Computed values

Formula & Space group & Theory & Remark & Energy of mixing from Ba4O3 and Sr4O3 in the P-43m structure [meV/atom] \\
\hline
Ba3SrO3 & R3m & AM05 & doubtful: it includes the strain energy of another functional's geometry & 7.126 \\